amorphous In-Zn-O with In:Zn = 1:2, O atom (bonded to 1 In and 3 Zn; 2.95 Å from the defect) at an O vacancy (charge 0; the missing O was bonded to 1 In and 3 Zn; nearest metals Zn at 1.5 Å, Zn at 1.7 Å, Zn at 1.8 Å, In at 2.8 Å and In at 2.9 Å) / LAK on r2SCAN geometries (remark: such values missed their lab check; a learned potential made the glass) / oxygen-17 quadrupolar coupling C_Q 1.16 MHz
amorphous In-Zn-O with In:Zn = 1:1, O atom (bonded to 2 In and 2 Zn; 3.98 Å from the defect) at interstitial H (charge -1; as H on metal; nearest metals In at 1.8 Å, Zn at 2.6 Å, In at 3.1 Å, Zn at 3.1 Å and Zn at 3.1 Å) / HSE06 on r2SCAN geometries (remark: such values missed their lab check; a learned potential made the glass; usually not the lowest form at this charge) / oxygen-17 quadrupolar coupling C_Q -3.61 MHz
amorphous In-Ga-O with In:Ga = 1:2, O atom (bonded to 3 Ga; 3.56 Å from the defect) at interstitial H (charge -1; as H on metal; nearest metals In at 1.9 Å, In at 2.0 Å, Ga at 3.2 Å, Ga at 3.2 Å and In at 3.5 Å) / HSE06 on r2SCAN geometries (remark: such values missed their lab check; a learned potential made the glass; usually not the lowest form at this charge; includes a lasting rearrangement of the glass) / oxygen-17 quadrupolar coupling C_Q 5.18 MHz
amorphous In-Ga-Zn oxide (In:Ga:Zn = 2:3:1), O atom (bonded to 2 Ga and 1 Zn at 1.85 to 2.11 Å), defect-free, quenched sample 3 / r2SCAN (remark: such values missed their lab check; a learned potential made the glass) / oxygen-17 quadrupolar coupling C_Q 5.10 MHz / asymmetry parameter of the nuclear quadrupole interaction 0.86
amorphous In-Zn-O with In:Zn = 2:1, O atom (of a hydroxyl; neighbours In at 2.17 Å (which has 6 O), In at 2.23 Å (6 O); H at 0.986 Å; 0.99 Å from the defect) at interstitial H (charge -1; as a hydroxyl; nearest metals Zn at 2.5 Å, In at 2.6 Å, In at 2.6 Å, Zn at 2.7 Å and In at 2.9 Å) / HSE06 on r2SCAN geometries (remark: such values missed their lab check; a learned potential made the glass; it may ionize in a larger cell; metals trap two of the electrons, and in HSE06 such forms are almost never as stable as charge +1; includes a lasting rearrangement of the glass) / oxygen-17 quadrupolar coupling C_Q -5.00 MHz / asymmetry parameter of the nuclear quadrupole interaction 0.73
In-Ga-Zn oxide (amorphous, 3:2:1 metal atomic ratio), O atom (bonded to 1 In and 2 Ga at 1.81 to 2.34 Å), sample 8, generated by quenching, no defect introduced / r2SCAN (remark: such values missed their lab check; a learned potential made the glass) / oxygen-17 quadrupolar coupling C_Q 5.28 MHz / asymmetry parameter of the nuclear quadrupole interaction 0.70
amorphous In-Ga-Zn oxide (In:Ga:Zn = 2:1:3), O atom (bonded to 2 In and 2 Zn; 3.33 Å from the defect) at interstitial H (charge +1; as a hydroxyl; nearest metals Ga at 2.4 Å, In at 2.5 Å, Zn at 2.6 Å, Zn at 2.7 Å and In at 3.2 Å) / r2SCAN (remark: such values missed their lab check; a learned potential made the glass; includes a lasting rearrangement of the glass) / oxygen-17 quadrupolar coupling C_Q 1.57 MHz / asymmetry parameter of the nuclear quadrupole interaction 0.78
amorphous Ga-Zn-O with Ga:Zn = 1:1, O atom (bonded to 3 Ga; 2.80 Å from the defect) at an O vacancy holding one H (charge +1; as H on metal; the missing O was bonded to 1 Ga and 3 Zn; nearest metals Ga at 1.9 Å, Zn at 2.1 Å, Zn at 2.7 Å, Ga at 2.8 Å and Zn at 3.1 Å) / r2SCAN (remark: such values missed their lab check; a learned potential made the glass) / oxygen-17 quadrupolar coupling C_Q 5.90 MHz / asymmetry parameter of the nuclear quadrupole interaction 0.33
amorphous Ga-Zn oxide (Ga:Zn = 1:2), O atom (bonded to 2 Ga and 1 Zn at 1.83 to 2.00 Å) (the higher in coupling of 2 such), defect-free, quenched sample 4 / r2SCAN (remark: such values missed their lab check; a learned potential made the glass) / oxygen-17 quadrupolar coupling C_Q 5.39 MHz / asymmetry parameter of the nuclear quadrupole interaction 0.26
In-Ga-Zn oxide (amorphous, 3:1:1 metal atomic ratio), O atom (bonded to 1 In and 2 Ga; 2.78 Å from the defect) at an O vacancy holding two H (charge +2; as one H on metal and a hydroxyl; the missing O was bonded to 2 In and 1 Ga; nearest metals Ga at 1.7 Å, In at 2.3 Å, In at 2.9 Å, In at 3.3 Å and Zn at 3.4 Å) / HSE06 on r2SCAN geometries (remark: such values missed their lab check; a learned potential made the glass; includes a lasting rearrangement of the glass) / oxygen-17 quadrupolar coupling C_Q 3.19 MHz
amorphous In2O3, O atom (bonded to 3 In; 3.02 Å from the defect) at interstitial H (charge -1; as a hydroxyl; nearest metals In at 2.7 Å, In at 2.8 Å, In at 2.9 Å, In at 3.2 Å and In at 3.7 Å) / LAK on r2SCAN geometries (remark: such values missed their lab check; a learned potential made the glass; metals trap two of the electrons, and in HSE06 such forms are almost never as stable as charge +1) / oxygen-17 quadrupolar coupling C_Q 5.75 MHz
amorphous In-Ga-Zn oxide (In:Ga:Zn = 1:4:1), O atom (bonded to 1 In and 2 Ga; 2.52 Å from the defect) at an O vacancy holding one H (charge -1; as H on metal; the missing O was bonded to 1 In and 2 Ga; nearest metals In at 1.7 Å, Ga at 1.9 Å, Ga at 1.9 Å, Ga at 3.2 Å and Ga at 3.6 Å) / r2SCAN (remark: such values missed their lab check; a learned potential made the glass; metals trap two of the electrons, and in HSE06 such forms are almost never as stable as charge +1; the sign means little, as η is near 1) / oxygen-17 quadrupolar coupling C_Q -4.33 MHz / asymmetry parameter of the nuclear quadrupole interaction 1